Simulation summary

[PBEsol on r2SCAN geometries] zirconium(III) nitride (space group Fm3̄m, No. 225), Sn diffusing by the vacancy mechanism, substituting for N, as a complex with a vacant N site (remark: the same calculation in r2SCAN missed its lab check): Q at fixed vacancy concentration = 3.01 eV
[DFT (PBEsol)] Sr-doped zinc-blende ZnO (16.7% of cations replaced), fully relaxed, single Zn₄₀Sr₈O₄₈ SQS (remark: not checked against measurements): ΔE relative to wurtzite = 27.7 meV per formula unit